HSE12s gives the (110) surface plane of RhCo in I4$_1$/amd (10.2 Å thick film) (remark: doubtful) a work function of 4.36 eV. HSEsol gives Ta11Nb in Cmmm a density of states within about 0.4 eV of the Fermi level of 1.083 states/eV per atom. DFT-r2SCAN predicts that Te substituting for B in In2Ga2BAs5 in I-4m2 (1 in 5) has a lattice constant a of 4.045 Å, a lattice constant c of 28.79 Å, a mean distance from the doped site to its 4 nearest neighbours of 2.866 Å and a change in volume per atom of 2.804 %. DFT-HSE06 predicts that Pb on the As site in lautite (CuAsS) (1-in-16 replacement) has a substitution energy of 0.57 eV. HISS predicts that the (311) surface plane of L12 MgPt$_3$ (10.6 Å thick film) (remark: doubtful: it includes the strain energy of another functional's geometry) has a surface energy of 2.01 J/m2. DFT-HSE06 gives the (110) surface plane of AgAuPdSn in F$\bar{4}$3m (4.6 Å thick film) a computed band gap of 0.00 eV. DFT-HSE06 predicts that Ta$_3$WMo$_2$ in P4/mmm has a density of states within about 0.2 eV of the Fermi level of 0.639 states/eV per atom. SOGGA predicts that TiNbMoCo in F-43m has a density of states within about 0.4 eV of the Fermi level of 0.728 states/eV per atom. r²SCAN+rVV10 gives In on the Ta site (3-fold site) in hexagonal perovskite Ba$_5$Ta$_4$O$_{15}$ (1-in-4 replacement) a net spin moment of the cell of 2 μB and a largest spin moment on one atom of 0.643 μB. r²SCAN+SOC gives the (100) surface plane of BaZn$_2$Sb$_2$ in P4/nmm (5.0 Å thick film) (remark: doubtful: it includes the strain energy of another functional's geometry) a surface energy of 0.42 J/m2. DFT-PBEsol gives La2AlGaO6 in P21/c a density of 6.953 g/cm³, a mean distance to the nearest neighbour of 2.009 Å, a lattice constant a of 5.450 Å, a lattice constant b of 5.404 Å, a lattice constant c of 9.371 Å and a β of the conventional cell of 125.5 °. rVV10 gives P on the Se site in 2H-NbSe$_2$ in P6$_3$/mmc (1-in-36 replacement) (remark: doubtful: the cells may differ in a second way, such as a distortion that only some of them made, so their differences needn't come from the stated change) a density of states within about 0.4 eV of the Fermi level of 0.656 states/eV per atom.